DFT results

* KRhF6 (R-3m, No. 166): GGA-PBEsol E_form -1.9 eV per atom
* Sn2PtS5Se (Cm, No. 8): PET-MAD-S 1.6+D3(BJ) (machine-learned potential) E_form -0.6 eV per atom
* Cu2NiO3 (Pmmn, No. 59): HSE (remark: not the ground state; doubtful: it includes the strain energy of another functional's geometry) E_form -0.9 eV per atom
* V5Al (Cmmm, No. 65): r²SCAN E_form -0.1 eV per atom
* TaNb2As (I-4, No. 82): GGA-PBEsol E_form -0.4 eV per atom
* Mg3Au (P63cm, No. 185): LDA (remark: doubtful: it includes the strain energy of another functional's geometry) E_form -0.4 eV per atom
* Ca2RuIrO6 (C2/m, No. 12): MACE-MPA-0 (machine-learned potential) E_form -1.9 eV per atom
* LaAuAlGa5 (P4mm, No. 99): r2SCAN-L (remark: doubtful: it includes the strain energy of another functional's geometry) E_form -0.4 eV per atom
* Ag5CuAu2 (Pmm2, No. 25): MACE-MPA-0 (machine-learned potential) E_form 0.0 eV per atom
* Sc2Bi2Sb2Te9 (Cm): r2SCAN+rVV10 (remark: doubtful: it includes the strain energy of another functional's geometry) E_form -0.6 eV per atom
* MoRuGe (P-6m2, No. 187): r2SCAN+D3(BJ)+SOC (remark: doubtful: it includes the strain energy of another functional's geometry) E_form -0.2 eV per atom
* Ca4GeSe5 (I4): revTPSS (remark: doubtful: it includes the strain energy of another functional's geometry) E_form -1.8 eV per atom
* Ga5Al3TeSe7 (P3m1): r2SCAN+D3(BJ) E_form -0.7 eV per atom
* Zr2Ni2Li (P4/mbm, No. 127): HSE (remark: doubtful: it includes the strain energy of another functional's geometry) E_form -0.3 eV per atom
* Y3AsS2 (P-3m1, No. 164): r²SCAN E_form -2.2 eV per atom
* Hf2Ti2VSe10 (C2/m, No. 12): rVV10 E_form -1.0 eV per atom